## C16H12FeN6S4 in P21/c, monoclinic
r2SCAN+rVV10 results
formation energy from the elements: 0.03 eV per atom